Relaxed structures from a DFT study of Mg on Si's site in GeSi3 (P-4m2)

They can include metastable forms and reference structures, such as a clean host or a free molecule. Learned potentials proposed many of the starting structures, and made any amorphous part.

A periodic cell (Ge12MgSi35, charge -2), relaxed in DD-RSH-CAM:
48
Lattice="-3.8855 -7.7711 -5.4926 3.8855 -7.7711 5.4926 -7.7711 3.8855 5.4926" pbc="T T T"
Si -5.97 -5.839 -2.66
Si -1.931 -11.617 -1.447
Si -5.866 -7.777 -1.383
Si -1.881 -7.756 -1.383
Si -5.885 -3.893 -1.382
Si -1.878 -3.87 -1.373
Ge -3.861 -11.665 -0.003
Ge -3.873 -7.767 -0.022
Ge -3.873 -3.865 -0.036
Ge -7.802 -3.846 0.038
Ge 0.02 -7.776 0.053
Ge 0.028 -3.867 0.057
Mg -0.007 -13.597 1.427
Si -3.9 -9.711 1.391
Si -0.026 -9.747 1.353
Si -7.762 -5.82 1.404
Si -3.857 -5.805 1.363
Si 0.016 -5.826 1.415
Si -3.846 -1.948 1.4
Si 0.032 -1.902 1.358
Si -7.749 -1.924 1.463
Si 1.892 -9.762 2.703
Si -1.953 -9.735 2.737
Si -9.719 -5.789 2.733
Si -5.784 -5.805 2.712
Si -5.782 -1.934 2.743
Si -1.899 -1.929 2.732
Si -5.836 -9.715 2.753
Si -1.936 -5.834 2.751
Si 1.926 -5.846 2.781
Si -9.602 -1.917 2.851
Si 1.944 -7.845 4.035
Si -5.833 -7.733 4.046
Si -5.834 -11.693 4.056
Si -1.942 -7.793 4.086
Si -5.827 -3.879 4.086
Si -1.925 -3.877 4.078
Si -5.823 0.006 4.09
Ge -7.772 -7.726 5.405
Ge -3.9 -7.791 5.489
Ge 0.027 -7.79 5.476
Ge -3.879 -3.887 5.492
Ge -3.895 -0.027 5.532
Si -0.03 -5.854 6.886
Si -3.922 -5.844 6.88
Si -3.914 -1.964 6.925
Si -1.962 -5.843 8.194
Ge -3.904 -3.926 10.894

A periodic cell (Ge12MgSi35, charge +2, net moment 2 μB), relaxed in DD-RSH-CAM:
48
Lattice="-3.8855 -7.7711 -5.4926 3.8855 -7.7711 5.4926 -7.7711 3.8855 5.4926" pbc="T T T"
Si -6.08 -5.834 -2.588
Si -1.982 -11.651 -1.454
Si -5.835 -7.809 -1.372
Si -1.934 -7.814 -1.367
Si -5.836 -3.855 -1.373
Si -1.947 -3.836 -1.36
Ge -3.887 -11.645 -0.012
Ge -3.884 -7.76 0.007
Ge -7.782 -3.888 0.023
Ge -3.89 -3.884 0.016
Si -3.889 -9.713 1.388
Si -7.748 -5.839 1.403
Si -3.869 -5.827 1.405
Si -0.009 -5.833 1.421
Si -7.711 -1.931 1.402
Si -3.871 -1.943 1.411
Si 0.006 -1.905 1.442
Mg 0.002 -13.581 1.482
Si -0.017 -9.753 1.455
Si -5.829 -9.714 2.712
Si -1.972 -9.712 2.746
Si -9.691 -5.802 2.714
Si -5.807 -5.806 2.72
Si -1.942 -5.829 2.749
Si -1.943 -1.945 2.746
Si -5.789 -1.943 2.759
Si -9.464 -1.936 2.918
Si -5.785 -11.657 4.044
Si -5.777 -7.769 4.043
Si 1.892 -7.779 4.048
Si -1.942 -7.772 4.082
Si -5.811 -3.894 4.085
Si -1.935 -3.888 4.079
Si -5.816 0.007 4.081
Ge -7.765 -7.597 5.298
Ge -3.875 -7.769 5.488
Ge -0.01 -7.796 5.486
Ge -7.747 -3.902 5.485
Ge -3.873 -3.889 5.482
Ge -7.751 0.012 5.485
Ge -3.898 -0.015 5.513
Si -3.898 -5.829 6.879
Si -0.048 -5.832 6.854
Si -3.892 -1.964 6.896
Si -5.823 -5.853 8.209
Si -1.967 -5.849 8.208
Si -5.83 -1.948 8.213
Ge -3.885 -4.037 10.8

A periodic cell (Ge12MgSi35, charge +1, net moment 3 μB), relaxed in DD-RSH-CAM:
48
Lattice="-3.8855 -7.7711 -5.4926 3.8855 -7.7711 5.4926 -7.7711 3.8855 5.4926" pbc="T T T"
Si -6.07 -5.834 -2.589
Si -1.966 -11.646 -1.447
Si -5.836 -7.808 -1.379
Si -1.927 -7.81 -1.374
Si -5.839 -3.854 -1.381
Si -1.935 -3.84 -1.371
Ge -3.885 -11.644 -0.011
Ge -3.882 -7.763 0.008
Ge -7.787 -3.886 0.022
Ge -3.883 -3.883 0.008
Mg -0.002 -13.59 1.447
Si -3.893 -9.713 1.394
Si -0.014 -9.725 1.422
Si -7.75 -5.836 1.402
Si -3.868 -5.822 1.398
Si -0.003 -5.832 1.414
Si -7.718 -1.93 1.398
Si -3.868 -1.942 1.403
Si 0.011 -1.932 1.413
Si -5.833 -9.713 2.73
Si -1.962 -9.71 2.74
Si -9.701 -5.811 2.718
Si -5.804 -5.811 2.726
Si -1.939 -5.828 2.748
Si -1.934 -1.947 2.739
Si -5.788 -1.942 2.755
Si -9.48 -1.937 2.912
Si -5.802 -11.664 4.049
Si -5.795 -7.76 4.047
Si 1.91 -7.789 4.046
Si -1.944 -7.773 4.079
Si -5.816 -3.889 4.081
Si -1.937 -3.886 4.076
Si -5.818 0.005 4.077
Ge -7.769 -7.623 5.351
Ge -3.882 -7.768 5.487
Ge -0.002 -7.792 5.481
Ge -7.746 -3.89 5.502
Ge -3.877 -3.887 5.486
Ge -7.748 0.001 5.501
Ge -3.898 -0.016 5.515
Si -3.898 -5.83 6.879
Si -0.044 -5.835 6.852
Si -3.895 -1.962 6.899
Si -5.833 -5.849 8.208
Si -1.963 -5.842 8.215
Si -5.832 -1.948 8.228
Ge -3.89 -4.019 10.848

A periodic cell (Ge12MgSi35, charge +1, net moment 1 μB), relaxed in DD-RSH-CAM with forces of up to 0.17 eV/Å left:
48
Lattice="-3.8855 -7.7711 -5.4926 3.8855 -7.7711 5.4926 -7.7711 3.8855 5.4926" pbc="T T T"
Si -6.057 -5.825 -2.588
Si -1.99 -11.64 -1.48
Si -5.832 -7.794 -1.361
Si -1.889 -7.778 -1.364
Si -5.842 -3.859 -1.352
Si -1.903 -3.867 -1.36
Ge -3.878 -11.649 -0.01
Ge -3.858 -7.759 -0.008
Ge -7.79 -3.866 0.038
Ge -3.862 -3.876 0.003
Si -0.014 -9.8 1.436
Si -3.881 -9.708 1.383
Si -7.749 -5.829 1.408
Si -3.863 -5.824 1.395
Si -0.009 -5.834 1.412
Si -3.863 -1.946 1.422
Si 0.017 -1.853 1.435
Mg -0.005 -13.599 1.49
Si -7.736 -1.928 1.461
Si -5.825 -9.711 2.705
Si -1.962 -9.724 2.747
Si -9.692 -5.775 2.727
Si -5.799 -5.811 2.72
Si -1.94 -5.835 2.754
Si -5.787 -1.942 2.757
Si -1.929 -1.933 2.75
Si -9.579 -1.937 2.864
Si -5.788 -11.654 4.042
Si -5.788 -7.771 4.045
Si 1.878 -7.801 4.013
Si -1.941 -7.783 4.093
Si -5.817 -3.897 4.089
Si -1.928 -3.887 4.08
Si -5.819 0.012 4.089
Ge -7.792 -7.663 5.286
Ge -3.883 -7.791 5.501
Ge 0 -7.797 5.492
Ge -7.745 -3.926 5.508
Ge -3.874 -3.888 5.48
Ge -7.751 0.043 5.507
Ge -3.897 -0.007 5.515
Si -3.901 -5.833 6.874
Si -0.034 -5.834 6.87
Si -3.896 -1.96 6.894
Si -5.83 -5.883 8.204
Si -1.967 -5.843 8.208
Si -5.84 -1.949 8.209
Ge -3.911 -3.994 10.768

A periodic cell (Ge12MgSi35, net moment 2 μB), relaxed in DD-RSH-CAM:
48
Lattice="-3.8855 -7.7711 -5.4926 3.8855 -7.7711 5.4926 -7.7711 3.8855 5.4926" pbc="T T T"
Si -6.044 -5.833 -2.655
Si -1.971 -11.636 -1.454
Si -5.841 -7.784 -1.394
Si -1.887 -7.769 -1.384
Si -5.846 -3.88 -1.391
Si -1.893 -3.88 -1.382
Ge -3.866 -7.757 -0.02
Ge -7.775 -3.865 0.037
Ge -3.865 -3.885 -0.022
Si -3.892 -9.703 1.385
Si -0.028 -9.741 1.417
Si -7.751 -5.834 1.404
Si -3.861 -5.819 1.386
Si 0.006 -5.831 1.417
Si -3.84 -1.951 1.397
Si 0.029 -1.913 1.41
Mg 0.001 -13.591 1.454
Si -7.704 -1.929 1.458
Si 1.908 -9.757 2.726
Si -5.827 -9.712 2.737
Si -1.969 -9.718 2.749
Si -9.697 -5.788 2.733
Si -5.794 -5.816 2.725
Si 1.936 -5.838 2.75
Si -5.759 -1.945 2.748
Si -1.914 -1.937 2.74
Si -1.936 -5.83 2.752
Si -9.564 -1.937 2.828
Si 1.904 -7.807 4.038
Si -5.801 -11.662 4.062
Si -5.801 -7.761 4.058
Si -1.954 -7.776 4.087
Si -5.819 -3.893 4.084
Si -1.939 -3.881 4.077
Si -5.817 0.005 4.08
Ge -7.788 -7.639 5.35
Ge -3.888 -7.784 5.513
Ge -0.004 -7.789 5.485
Ge -7.748 -3.899 5.52
Ge -3.883 -3.889 5.492
Ge -0.002 -3.879 5.487
Ge -7.744 0.012 5.517
Ge -3.892 -0.02 5.516
Si -3.929 -5.83 6.891
Si -0.069 -5.836 6.874
Si -3.897 -1.962 6.912
Si -1.989 -5.836 8.217
Ge -3.908 -4.002 10.844

A periodic cell (Ge12MgSi35), relaxed in DD-RSH-CAM:
48
Lattice="-3.8855 -7.7711 -5.4926 3.8855 -7.7711 5.4926 -7.7711 3.8855 5.4926" pbc="T T T"
Si -5.963 -5.833 -2.679
Si -1.987 -11.635 -1.464
Si -5.872 -7.76 -1.37
Si -1.89 -7.756 -1.37
Si -5.877 -3.9 -1.369
Si -1.902 -3.87 -1.357
Ge -3.877 -7.753 -0.029
Ge 0.019 -7.814 0.029
Ge -7.78 -3.855 0.048
Ge -3.882 -3.871 -0.02
Ge 0.017 -3.83 0.031
Si -0.025 -9.807 1.437
Si -3.883 -9.702 1.369
Si -7.761 -5.827 1.416
Si -3.865 -5.816 1.38
Si -0.008 -5.828 1.416
Si -3.856 -1.952 1.416
Si 0.016 -1.844 1.444
Mg 0.007 -13.605 1.463
Si -7.723 -1.929 1.469
Si -5.818 -9.715 2.709
Si -9.695 -5.771 2.744
Si -5.795 -5.804 2.71
Si 1.927 -5.836 2.734
Si -1.975 -9.741 2.756
Si -1.946 -5.833 2.752
Si -9.576 -1.921 2.838
Si -5.779 -1.938 2.761
Si -1.932 -1.918 2.763
Si -5.774 -11.671 4.033
Si -5.781 -7.76 4.034
Si 1.885 -7.806 4.029
Si -1.938 -7.787 4.09
Si -5.822 -3.896 4.094
Si -1.929 -3.882 4.086
Si -5.823 0.011 4.101
Ge -7.771 -7.676 5.283
Ge -3.881 -7.793 5.502
Ge 0.002 -7.791 5.499
Ge -3.879 -3.887 5.49
Ge 0.005 -3.897 5.498
Ge -3.897 -0.016 5.531
Si -3.913 -5.837 6.884
Si -0.039 -5.845 6.903
Si -3.902 -1.96 6.912
Si -5.845 -5.884 8.211
Si -1.969 -5.857 8.194
Ge -3.886 -3.995 10.758
